Calculated properties

Crystal	Space group	Method	Remark	Result
PdSeO4	C2/c	r2SCAN	-	bulk modulus B 22 GPa
orthorhombic ZnSc6Te2	Pnma, #62	r2SCAN	the magnetic order is undecided	maximum magnetic moment on an individual atom 0.09 Bohr magnetons; spontaneous magnetization 0.01 T; magnitude of the spin polarisation of the Fermi-level density of states 0.00 %; magnetic energy difference ΔE = E_other − E_FM (lowest-energy other order) 1 meV per magnetic atom